DFT results

At the r²SCAN level, tetragonal NiNb2 (No. 140) shows an elastic shear modulus of 65 GPa and an E-modulus of 177 GPa.